Calculated properties

An atomically thin sheet of trigonal HSi in P-3m1 (1 layer) was studied in rev-vdW-DF2, where its formation enthalpy equals 0.10 eV per atom.

Within PBEsol, a neutral S vacancy (V(S)) (site 1 of 2) in 4H-SZn (32-atom cell) is found to have an average outward displacement of the defect's nearest neighbors of -0.218 angstrom and a maximum host-atom displacement of 0.552 angstrom.

Within PET-OMat-S (machine-learned potential), orthorhombic ordered Zr0.25Ti0.75GeSi in C222 is found to have a mean atomic volume of 15.8 Å³/atom.

Within PET-MAD-S 1.6+D3(BJ) (machine-learned potential), BaAl2Te4 in I422 is found to have a formation enthalpy of -1.07 eV per atom.

Within r²SCAN, trigonal AlIn2P3 in P3m1 is found to have a lattice parameter a of 4.069 angstrom and a length of lattice vector c of 9.990 angstrom.

Within LDA, a (111) slab of cubic CoH6Sr2 in Fm-3m (8.6 Å film) is found to have an average DOS within approximately ±0.2 eV of the Fermi level of 0.247 states/eV per atom.

Within revTPSS, tetragonal Co3Ru3TaTi in P4mm is found to have an average DOS within approximately ±0.4 eV of the Fermi level of 1.200 states/eV per atom.

Within PBE, a sheet of CdZnCl4 in P2/m (3 layers) is found to have a CBM depth below vacuum of 3.98 eV.

rhombohedral Al5Ga2 in R-3m was studied in PBE, where its average DOS within approximately ±0.4 eV of the Fermi level equals 0.389 states/eV per atom.

Within PBE, a (010) slab of orthorhombic CHf2N2Ti in Imm2 (6.8 Å film) is found to have a work function φ of 2.77 eV.

cubic Cl6HfK2 was studied in PBE, where its formation enthalpy equals -2.01 eV per atom. Experiment gives Cl6HfK2 (Fm-3m) a formation enthalpy of -2.254 eV/atom (298 K).

A (10-10) slab of rhombohedral CHf2N in R-3m (3.7 Å film) was studied in PBEsol, where its work function φ equals 3.77 eV.

An atomically thin sheet of rhombohedral ordered InSe0.5S0.5 in R3m (4 layers) was studied in HSE06@PBE, where its calculated minimum direct band gap equals 1.393 eV.

Neutral H at an interstitial site (H(i)) in rhombohedral IrMo in R-3m (32-atom cell, Ir-rich) was studied in PBE+rVV10L (remark: doubtful: it includes the strain energy of another functional's geometry), where its E_f equals 0.49 eV.

Within r²SCAN, a neutral As vacancy (V(As)) (site 2 of 6) in triclinic ordered In0.5Ga0.5As in P1 (24-atom cell) is found to have an average outward displacement of the defect's nearest neighbors of -0.134 angstrom and a maximum host-atom displacement of 0.883 angstrom.

Within revPBE, a (11-20) slab of trigonal B2NP in P3m1 (7.2 Å film) (remark: doubtful: it includes the strain energy of another functional's geometry) is found to have a surface energy γ of -0.13 J/m2.